Calculated properties

## product complex (PC) for the ligand exchange VOCl$_3$(g) + Al(C$_2$H$_5$)$_3$(g) → VO(C$_2$H$_5$)Cl$_2$(g) + Al(C$_2$H$_5$)$_2$Cl(g), singlet
PW6B95-D3(BJ)//ωB97X-D3(BJ) results
remark: not checked against measurements
ΔH(298 K) relative to separated reactants: -150.9 kJ mol⁻¹

## monoclinic ZrO$_2$, $\mathrm{Ta_{Zr}}$, charge 0, spin 1/2, about C1 symmetry, nucleus: O with 1 Ta at 2.12 Å and 3 Zr at 2.16 to 2.27 Å, 2.12 Å from the atom with the most spin
HSE results
¹⁷O Fermi contact term: 1.44 MHz
anisotropic ¹⁷O hyperfine coupling constant b (A∥ = a + 2b): -3.11 MHz
spin-up minus spin-down electron count in the atom's Voronoi cell: 0.033 electrons
atomic p spin population ρ$_p$ (PAW sphere): 0.004 electrons